DFT results

crystal  symmetry  case  measured  method  remark  result
yttrium dicarbide  #191  -  -  r2SCAN  doubtful  ⟨vF⟩ 6.940 10⁵ m/s
TaCu  #166  -  -  PBEsol  -  ρ_calc 13.48 g/cm^3; average nearest-neighbor distance 2.760 Å; length of lattice vector a 2.760 Å; cell parameter along the c axis 13.70 Å; Ta-site bond length averaged over the 12 nearest neighbours 2.772 Å
Pb6Se5Te  #187  -  -  PBEsol  -  computed band gap 0.8 eV
tetragonal yttrium(III) phosphate  -  -  band gap 8.1 eV  HSE06@PBE  -  computed smallest valence-to-conduction band gap at the same k-point 8.085 eV
sodium lanthanum titanate  #123  -  -  PBE  -  length of lattice vector a 3.890 Å; cell parameter along the c axis 7.867 Å; ρ_calc 4.934 g/cm^3; average nearest-neighbor distance 2.096 Å
ordered Sn0.5Ge0.5O2  #65  -  -  HSE06@PBE  -  computed smallest valence-to-conduction band gap at the same k-point 2.805 eV
Sn2GeP4  #11  -  -  LAK  -  atomic volume 28 Å3/atom
SnSi5  #156  -  -  LDA  -  bulk modulus B 83 GPa
Pt3Ni2Ge2Si3  #65  at 16 GPa  -  PBE+D3(BJ)  -  length of lattice vector a 3.933 Å; cell length b 25.32 Å; cell parameter along the c axis 2.653 Å; ρ_calc 11.72 g/cm^3; average nearest-neighbor distance 2.386 Å; d_min(Si–first shell) 2.320 Å
InAlGa2O6  #146  -  -  PBE  -  length of lattice vector a 5.132 Å; cell parameter along the c axis 13.82 Å; ρ_calc 5.961 g/cm^3; average nearest-neighbor distance 1.956 Å; d_min(In–first shell) 2.109 Å; maximum distance from In to its first-shell neighbors 2.287 Å
ordered Ge2.5Si0.5N4  #166  -  -  PET-MAD-S 1.6+D3(BJ) (machine-learned potential)  -  atomic volume 9 Å3/atom
FePd2PtNi4  P4mm  on the lattice of FeCo2PtNi4  -  PBE  -  average nearest-neighbor distance 2.466 Å; Pd-site bond length averaged over the 12 nearest neighbours 2.606 Å
L10 PtZn  P4/mmm  -3.6% biaxial strain in the (001) plane  -  PBE  -  density of states N(E) averaged over approximately EF ± 0.2 eV 0.258 states/eV per atom; ⟨vF⟩ 10.95 10⁵ m/s; average in-plane stress (tensile positive) -8.397 GPa
KSr2Ni8Sn3  #58  -  -  PBE  -  atomic volume 20 Å3/atom
Cd4Zn2SSe5  #156  -  -  PBEsol  -  formation energy per atom -0.6 eV atom⁻¹
Sr2HfFeO6  #225  -  -  PBEsol  -  formation energy per atom -2.8 eV atom⁻¹